Computed values

Zn2CuO3 (#156) by MACE-MPA-0 (machine-learned potential) → average volume per atom 12.2 Å3/atom